First-principles data

According to HSE06, IrRuSi2 in Pmn2_1, #31 has a density of states within about 0.2 eV of the Fermi level of 0.162 states/eV per atom.
According to LDA, Mg2ZrLi in P4/mmm, #123 (constrained to the Mg2ZrCu lattice) has a density of states within about 0.2 eV of the Fermi level of 0.684 states/eV per atom and a mean Fermi velocity of 4.655 10⁵ m/s.